| formula | symmetry | system | method | result |
|---|---|---|---|---|
| Cd$_{2}$GeP$_{4}$ | Pnma, orthorhombic | (100) surface, Cd$_{2}$GeP$_{2}$-terminated, with 2 P beneath | r2SCAN | outward relaxation of surface Ge atoms relative to the slab center 0.32 Å; outward relaxation of surface Cd atoms relative to the slab center -0.50 Å |
| LaYO$_{2}$(O$_{2}$) | Cm, monoclinic | (010) surface, LaYO2(O2)-terminated, with LaYO2(O2) beneath | r2SCAN | E − E$_{VBM}$ of occupied surface states 0.64 eV; depth of empty surface states below the conduction band minimum 0.19 eV; mean in-plane tensile surface stress 1.3 N/m |